First-principles data

Q: What does r²SCAN+D4 give for Ba2SeH2 (P-3m1) (at 2 GPa)?
A: The volume is 26 Å³/atom.